First-principles data

## AB-type thermal ALD process for Rh on Rh(111) (A = Rh(cod)Cp, B = O3), doses: 10 Pa for 2 s then 100 Pa for 10 s, with 5 s purges, cod: 1,5-cyclooctadiene
a mean-field microkinetic model on rev-vdW-DF2 (worse than guessing on published processes) results
remark: this model missed its lab check; the model has no sink for the precursor's carbon, so any that stays limits growth; self-limited growth
net growth per cycle of rhodium at a deposition temperature of 300 °C: 1.6 atoms/nm²
net growth per cycle of rhodium at a deposition temperature of 400 °C: 1.7 atoms/nm²